Calculated properties

Within PBE+D3(BJ), a germanium substitutional on phosphorus (site 2 of 2) in orthorhombic ordered In0.5Ga0.5P0.75As0.25 [Pmm2] (doped with 16.7% germanium) is found to have a calculated gap between filled and empty levels of 0.000 eV.
a B2 LiAg(110) slab (17.6 Å thick film) was studied in PBE+D3 (remark: doubtful: it includes the strain energy of another functional's geometry), where its surface energy equals 1.09 J/m².
Within revTPSS, the (11-20) surface of BaSrCuO2Br [R3m] (8.2 Å film) is found to have an electron affinity of 1.21 eV.
The (10-10) surface of wurtzite ZnTe [P63mc] (3.7 Å film) was studied in PBE+D3(BJ), where its ionization potential equals 5.30 eV. Measurements on ZnTe (F-43m) find an ionisation energy of 5.79 eV.
Within WC, a rock-salt PbSe(001) slab (9.3 Å thick film) is found to have a surface energy of 0.29 J/m².
Within PBE, a neutral lithium vacancy in rhombohedral ordered LiCl0.5Br0.5 [R-3m] (28-atom simulation cell, with respect to the elemental phases) is found to have a formation energy of 3.92 eV.
Within r²SCAN+rVV10, an isolated sheet of monoclinic ordered GaSe0.25S0.75 [Cm] (2 monolayers) (remark: doubtful) is found to have an electron affinity of 3.77 eV.
A gallium substitutional on tin (site 1 of 3) in orthorhombic ordered Sn0.3125Ge0.6875 [Pmm2] (1 of 10 replaced) was studied in PBE (remark: doubtful: it includes the strain energy of another functional's geometry), where its substitution energy equals 0.02 eV.
Within PBE+D3(BJ), PbGeCl6 [P312] is found to have a lattice constant a of 6.828 Å, a lattice constant c of 6.010 Å, a density of 3.370 g/cm³, a mean distance to the nearest neighbour of 2.402 Å and a mean distance from Ge to its 6 nearest neighbours of 2.332 Å.
The (100) surface of In5P2Sb3 [Imm2] (8.9 Å film) was studied in HSE03, where its ionization potential equals 5.11 eV.
an orthorhombic ordered In0.8Ga0.2As(100) slab [Imm2] (6.5 Å thick film) was studied in PBE, where its ionization potential equals 4.93 eV.
The (110) surface of antifluorite Na2Se [Fm-3m] (4.8 Å film) was studied in HSE06@PBE, where its electron affinity equals 2.07 eV.
a CaC2-type BaO2(110) slab (16.0 Å thick film) was studied in r²SCAN+D3(BJ) (remark: doubtful: it includes the strain energy of another functional's geometry), where its surface energy equals 0.62 J/m².
triclinic ordered Hf0.25Ti0.25Zr0.5O2 [P-1] was studied in LAK (remark: doubtful: the cell and its end members may not have kept one structure), where its energy of mixing from HfZrO4 and TiZrO4 in the P21/c structure equals 7.372 meV/atom.
a monoclinic TaNbSe3(010) slab [P21/m] (3.4 Å thick film) was studied in RPBE, where its work function equals 4.49 eV.
Within MACE-MPA-0 (machine-learned potential), a neutral silicon vacancy in orthorhombic HfSiO4 [Cmmm] (24-atom simulation cell, with respect to the elemental phases) is found to have a formation energy of 11.92 eV.